compound & symmetry & theory & result \\
\hline
hexagonal Ru$_5$Pt & P$\bar{6}$m2 & PET-OMAD-S (machine-learned potential) & lowest Γ-point phonon frequency excluding acoustic modes (imaginary reported as negative) 73.28 cm⁻¹ \\
Sr3CaAu6Ag2 & F222 & r²SCAN & average nearest-neighbor distance around Ca (CN = 12) 3.315 angstrom \\